Computed values

According to DD-PBE0 on HSE06 geometries, Zr-site Mn (Mn_Zr) in baddeleyite (ZrO₂) (charge -2, spin 5/2, about C1 symmetry, nucleus: Zr with 7 O at 1.97 to 2.33 Å, 3.85 Å from the atom with the most spin) (remark: hardly checked against measurements for such a metal; the isotropic part is numerically unsure by about 3 MHz; the isotropic part lacks core polarization) has a ⁹¹Zr isotropic hyperfine coupling constant of -1.22 MHz. According to r2SCAN on HSE06 geometries, Hf-site Cr (Cr_Hf) in ZrHfO₄ (No. 7) (polar orthorhombic phase, Hf and Zr in alternate (001) planes, charge 0, spin 1, about C1 symmetry, nucleus: Zr with 7 O at 2.04 to 2.33 Å, 3.34 Å from the atom with the most spin) (remark: hardly checked against measurements for such a metal; the isotropic part is numerically unsure by about 3 MHz; the isotropic part lacks core polarization; in a test radical the isotropic part was over 25% off the all-electron value) has a ⁹¹Zr isotropic hyperfine coupling constant of -4.33 MHz. At the PBEsol on HSE06 geometries level, Zr-site La paired with O-site N (La_Zr–N_O) in zircon (ZrSiO₄) (charge +1, spin 1/2, about C1 symmetry, nucleus: Zr with 8 O at 2.08 to 2.33 Å, 4.25 Å from the atom with the most spin) (remark: a lower, rearranged state exists; the isotropic part is numerically unsure by about 3 MHz; the isotropic part lacks core polarization) shows a ⁹¹Zr isotropic hyperfine coupling constant of -11.3 MHz.